Formula  Space group  Theory  Shear modulus [GPa]  Tensile modulus [GPa]
YMg2Si2  P4/mmm  r²SCAN  48  118